First-principles data

At the r²SCAN level, tungsten incorporated on the vanadium sublattice (site 1 of 2) in calcium vanadium antimonide CaV₃Sb₄ [Fmmm, no. 69] (1 in every 12 substituted) (remark: doubtful: the cell, or its vacuum, may be too small for this result) shows a mean distance from the doped site to its 10 nearest neighbours of 2.810 Å.
According to r²SCAN, Nb substituting for La in La2Cu2O5 [Pbam] (1 in 8) (remark: doubtful: a label or description may not fit the structure that was computed) has a mean distance from the doped site to its 10 nearest neighbours of 2.474 Å.